DFT results

Q: What does DFT-r2SCAN give for a neutral oxygen-site vacancy (VO) (next to 1 Hf and 2 Ti) in HfWTi2O8 (space group C222) (vs. pure elements, 36 atoms/cell)?
A: The energy of formation is 6.11 eV.

Task: estimate the SevenNet-0 (machine-learned potential) result for a neutral La vacancy in MgLa2Pt3Sn4 (space group P-4m2) (30-atom cell, from the pure elements).
Answer: energy of formation 3.36 eV

Q: What does r2SCAN+D3(BJ) give for a neutral La vacancy in BaLaAgS3 (space group P21/m) (24-atom cell, from the pure elements)?
A: The energy of formation is 9.13 eV.

Task: estimate the DFT-PBEsol result for a neutral tin-site vacancy (VSn) in Pd9Sn2Bi (space group P4/mmm) (vs. pure elements, 24 atoms/cell).
Answer: energy of formation 3.58 eV